Computed values

Task: estimate the r2SCAN result for MgZr5 in R3m, no. 160.
Answer: mass per unit volume 5.79 g/cm³, decomposition energy (negative if stable) 50 meV per atom, cohesive energy 4.98 eV atom⁻¹ and N(E_F) 0.97 per eV per atom

Q: What does r2SCAN+rVV10 give for CsFeSe2 in C2/m, no. 12?
A: The mass per unit volume is 4.65 g/cm³, the decomposition energy (negative if stable) is -66 meV per atom and the cohesive energy is 3.75 eV atom⁻¹.

Task: estimate the r2SCAN result for Zr5Sb3 in P63/mcm, no. 193 (no spin).
Answer: mass per unit volume 7.55 g/cm³, cohesive energy 5.26 eV atom⁻¹ and N(E_F) 1.162 per eV per atom

Q: What does r2SCAN+rVV10 give for NaCuSe in P4/nmm, no. 129?
A: The mass per unit volume is 4.99 g/cm³, the decomposition energy (negative if stable) is 37 meV per atom and the cohesive energy is 3.37 eV atom⁻¹.